First-principles data

- wurtzite GaN in No. 186, interstitial H neighboring Ga-site Mn, charge 0, spin 5/2, about C3v symmetry, nucleus: Mn with 1 H at 1.90 Å and 4 N at 2.00 to 2.46 Å, part of the defect and with the most spin: DD-PBE0 on HSE06 geometries (remark: not checked against measurements) quadrupole coupling eQVzz/h of ⁵⁵Mn 123 MHz